Simulation summary

Crystal & Symmetry & Functional & Result \\
\hline
ScMo$_{2}$Al & P4mm, tetragonal & r2SCAN & imaginary part of the dielectric constant due to interband transitions at 0.5 eV 21; imaginary part of the dielectric constant due to interband transitions at 0.75 eV 28; imaginary part of the dielectric constant due to interband transitions at 1 eV 37; imaginary part of the dielectric constant due to interband transitions at 1.25 eV 31; imaginary part of the dielectric constant due to interband transitions at 1.5 eV 32; imaginary part of the dielectric constant due to interband transitions at 2 eV 32 \\
SrAg$_{12}$ & I4/mmm, tetragonal & r2SCAN & imaginary part of the dielectric constant due to interband transitions at 3 eV 1.5; imaginary part of the dielectric constant due to interband transitions at 5 eV 4.1 \\
Ba$_{2}$Mg$_{3}$GaGe$_{4}$ & P$\bar{4}$m2, tetragonal & r2SCAN & imaginary part of the dielectric constant due to interband transitions at 3 eV 19; imaginary part of the dielectric constant due to interband transitions at 5 eV 6.3 \\
ZrPd$_{3}$Au$_{2}$ & Cmmm, orthorhombic & r2SCAN & imaginary part of the dielectric constant due to interband transitions at 0.5 eV 17; imaginary part of the dielectric constant due to interband transitions at 0.75 eV 20; imaginary part of the dielectric constant due to interband transitions at 1 eV 27; imaginary part of the dielectric constant due to interband transitions at 1.25 eV 28; imaginary part of the dielectric constant due to interband transitions at 1.5 eV 30; imaginary part of the dielectric constant due to interband transitions at 2 eV 22 \\
LaAg$_{5}$Al$_{2}$ & Immm, orthorhombic & r2SCAN & imaginary part of the dielectric constant due to interband transitions at 0.5 eV 91; imaginary part of the dielectric constant due to interband transitions at 0.75 eV 63; imaginary part of the dielectric constant due to interband transitions at 1 eV 38; imaginary part of the dielectric constant due to interband transitions at 1.25 eV 29; imaginary part of the dielectric constant due to interband transitions at 1.5 eV 21; imaginary part of the dielectric constant due to interband transitions at 2 eV 10 \\
Hf$_{7}$Sb$_{2}$As$_{2}$ & Imm2, orthorhombic & r2SCAN & imaginary part of the dielectric constant due to interband transitions at 0.5 eV 50; imaginary part of the dielectric constant due to interband transitions at 0.75 eV 38; imaginary part of the dielectric constant due to interband transitions at 1 eV 24; imaginary part of the dielectric constant due to interband transitions at 1.25 eV 22; imaginary part of the dielectric constant due to interband transitions at 1.5 eV 23; imaginary part of the dielectric constant due to interband transitions at 2 eV 19 \\
Mg$_{9}$InSn$_{2}$ & P4/mmm, tetragonal & r2SCAN & imaginary part of the dielectric constant due to interband transitions at 3 eV 11; imaginary part of the dielectric constant due to interband transitions at 5 eV 1.6 \\
quaternary Heusler VFeCoAl & - & r2SCAN & imaginary part of the dielectric constant due to interband transitions at 0.5 eV 15; imaginary part of the dielectric constant due to interband transitions at 0.75 eV 22; imaginary part of the dielectric constant due to interband transitions at 1 eV 23; imaginary part of the dielectric constant due to interband transitions at 1.25 eV 26; imaginary part of the dielectric constant due to interband transitions at 1.5 eV 25; imaginary part of the dielectric constant due to interband transitions at 2 eV 29 \\
BaNiGe & P213 & r2SCAN & imaginary part of the dielectric constant due to interband transitions at 3 eV 7.4; imaginary part of the dielectric constant due to interband transitions at 5 eV 5.7 \\
La$_{3}$SbSe$_{2}$ & Immm, orthorhombic & r2SCAN+rVV10 & imaginary part of the dielectric constant due to interband transitions at 3 eV 5.5; imaginary part of the dielectric constant due to interband transitions at 5 eV 6.9 \\
Ca$_{4}$PtCu & C2/c, monoclinic & r2SCAN & imaginary part of the dielectric constant due to interband transitions at 0.5 eV 80; imaginary part of the dielectric constant due to interband transitions at 0.75 eV 55; imaginary part of the dielectric constant due to interband transitions at 1 eV 34; imaginary part of the dielectric constant due to interband transitions at 1.25 eV 21; imaginary part of the dielectric constant due to interband transitions at 1.5 eV 15; imaginary part of the dielectric constant due to interband transitions at 2 eV 7.3 \\
LaZn$_{3}$Ti$_{4}$O$_{12}$ & Im$\bar{3}$, cubic & r2SCAN+U & imaginary part of the dielectric constant due to interband transitions at 3 eV 0.36; imaginary part of the dielectric constant due to interband transitions at 5 eV 6.2 \\
LaMgSb$_{2}$ & P4/nmm, tetragonal & r2SCAN+rVV10 & imaginary part of the dielectric constant due to interband transitions at 0.5 eV 23; imaginary part of the dielectric constant due to interband transitions at 0.75 eV 22; imaginary part of the dielectric constant due to interband transitions at 1 eV 22; imaginary part of the dielectric constant due to interband transitions at 1.25 eV 19; imaginary part of the dielectric constant due to interband transitions at 1.5 eV 9.7; imaginary part of the dielectric constant due to interband transitions at 2 eV 7.9 \\
Y$_{3}$CTe$_{2}$ & C2/c, monoclinic & r2SCAN+rVV10 & imaginary part of the dielectric constant due to interband transitions at 0.5 eV 8.7; imaginary part of the dielectric constant due to interband transitions at 0.75 eV 3.1; imaginary part of the dielectric constant due to interband transitions at 1 eV 0.70; imaginary part of the dielectric constant due to interband transitions at 1.25 eV 0.80; imaginary part of the dielectric constant due to interband transitions at 1.5 eV 1.2; imaginary part of the dielectric constant due to interband transitions at 2 eV 3.6 \\
Ti6MnFe5 & Cmmm & r2SCAN & imaginary part of the dielectric constant due to interband transitions at 3 eV 30; imaginary part of the dielectric constant due to interband transitions at 5 eV 10 \\
Ca$_{3}$AgGa$_{3}$Ge$_{2}$ & P$\bar{6}$2m, hexagonal & r2SCAN & imaginary part of the dielectric constant due to interband transitions at 3 eV 13; imaginary part of the dielectric constant due to interband transitions at 5 eV 5.6 \\
LaCuGe & P-6m2 & r2SCAN & imaginary part of the dielectric constant due to interband transitions at 3 eV 11; imaginary part of the dielectric constant due to interband transitions at 5 eV 9.8 \\
La$_{2}$AuGe$_{3}$ & C2/m, monoclinic & r2SCAN & imaginary part of the dielectric constant due to interband transitions at 0.5 eV 26; imaginary part of the dielectric constant due to interband transitions at 0.75 eV 19; imaginary part of the dielectric constant due to interband transitions at 1 eV 21; imaginary part of the dielectric constant due to interband transitions at 1.25 eV 22; imaginary part of the dielectric constant due to interband transitions at 1.5 eV 24; imaginary part of the dielectric constant due to interband transitions at 2 eV 19 \\
LaSc5Ir4 & P4/mmm & r2SCAN & imaginary part of the dielectric constant due to interband transitions at 3 eV 7.9; imaginary part of the dielectric constant due to interband transitions at 5 eV 16 \\
NbCoNi4 & F-43m & r2SCAN & imaginary part of the dielectric constant due to interband transitions at 3 eV 21; imaginary part of the dielectric constant due to interband transitions at 5 eV 8.4 \\
BiSnTe$_{2}$ & Cmcm, orthorhombic & r2SCAN+rVV10 & imaginary part of the dielectric constant due to interband transitions at 3 eV 12; imaginary part of the dielectric constant due to interband transitions at 5 eV 2.8 \\
YScZn$_{2}$Sn$_{2}$ & P6$_{3}$/mmc, hexagonal & r2SCAN & imaginary part of the dielectric constant due to interband transitions at 3 eV 14; imaginary part of the dielectric constant due to interband transitions at 5 eV 9.7 \\
Y$_{5}$Ge$_{6}$ & Cmmm, orthorhombic & r2SCAN & imaginary part of the dielectric constant due to interband transitions at 0.5 eV 48; imaginary part of the dielectric constant due to interband transitions at 0.75 eV 30; imaginary part of the dielectric constant due to interband transitions at 1 eV 27; imaginary part of the dielectric constant due to interband transitions at 1.25 eV 26; imaginary part of the dielectric constant due to interband transitions at 1.5 eV 22; imaginary part of the dielectric constant due to interband transitions at 2 eV 15 \\
Mg$_{2}$Rh$_{4}$GaSi & P4/mmm, tetragonal & r2SCAN & imaginary part of the dielectric constant due to interband transitions at 3 eV 10; imaginary part of the dielectric constant due to interband transitions at 5 eV 4.9 \\